Compound & Space group & Functional & Resistivity due to phonon scattering at 300 K, calculated with spin-orbit interaction [micro-ohm cm] & Electron mean free path at 300 K including spin-orbit coupling [nm] \\
\hline
CoPd$_{2}$Te$_{2}$ & Ibam & phonons alone in PBEsol, at 300 K, with spin-orbit coupling & 21.35 & 11.9 \\